| Crystal | Space group | Case | Theory | Remark | Result |
|---|---|---|---|---|---|
| Hf3Ni4Si4Ti | P-43m, #215 | - | GGA-PBEsol | doubtful | average high-frequency dielectric constant 20.24; isotropically averaged refractive index n(λ → ∞) 4.498 |
| CSScY (11-20) surface | P6_3mc, #186 | 8.9 Å film | HSE | - | E_vac − E_CBM 3.2 eV |
| Ni4Pd (100) surface | C2/m, #12 | 3.6 Å film | r²SCAN | - | density of states within about 0.2 eV of the Fermi energy 0.815 states/eV per atom; spin polarization ratio near the Fermi energy -67.55 %; maximum local spin moment 0.978 Bohr magnetons |
| La2PbPd2 | P4/mbm, #127 | Ni on the Pd site, 1 in 12 | PET-OMat-S (machine-learned potential) | - | ΔE_sub 1.0 eV |
| F7K3Si | P4/mbm, #127 | neutral F vacancy (3-fold site), 44-atom cell, from the pure elements | WC | doubtful: it includes the strain energy of another functional's geometry | E_f 6.3 eV |
| HfSnSi2O8 | Cmmm | - | GGA-PBEsol | - | a-axis length 6.337 Å; lattice parameter b 6.471 Å; cell parameter along the c axis 5.878 Å |
| Ba2O5W | Pnma, #62 | Ca on the W site, 1 in 4 | r²SCAN+rVV10 | - | net spin magnetic moment per cell 2 Bohr magnetons; maximum local spin moment 0.607 Bohr magnetons |
| Ga3Y | Pm-3m, #221 | neutral Y self-interstitial, 32-atom cell, Y-rich | DFT-LDA | doubtful: it includes the strain energy of another functional's geometry | E_f -0.8 eV |
| GaPtSi (100) surface | P4/nmm, #129 | 10.3 Å film | DFT-LDA | doubtful: it includes the strain energy of another functional's geometry | surface energy γ 1.4 J/m2 |
| Ir4Ni (10-11) surface | R-3m, #166 | 9.3 Å film | GGA-PBEsol | - | density of states within about 0.2 eV of the Fermi energy 1.415 states/eV per atom |
| Ba2CaS3 | Immm | (001) surface, 13.0 Å film | r²SCAN | - | valence band maximum below the vacuum level 3.7 eV |
| HfMg2Sc3 | P4/mmm, #123 | neutral Sc self-interstitial, 24-atom cell | rev-vdW-DF2 | - | density of states within about 0.4 eV of the Fermi energy 1.162 states/eV per atom |
| Al3BNP3 | Cm, #8 | S on the N site, 25% S | r²SCAN | - | a-axis length 11.78 Å; lattice parameter b 3.568 Å; cell parameter along the c axis 6.237 Å; average distance from the dopant atom to the nearest neighboring atom 2.062 Å; relative change in mean atomic volume 3.460 % |
| HfCo2Ga5 | I4/mmm | (100) surface, 7.8 Å film | GGA-PBEsol | - | WF 4.6 eV |
| Co3IrNi2 (11-20) surface | P3m1, #156 | 6.4 Å film | GGA-PBEsol | - | average nearest-neighbour interatomic distance 2.381 Å; slab thickness between the outermost nuclei 5.162 Å; shortest nearest-neighbor distance 2.325 Å |
| Hf6In2Pd | P-62m, #189 | Sn on the In site, 1 in 6 | r²SCAN | - | ΔE_sub -0.6 eV |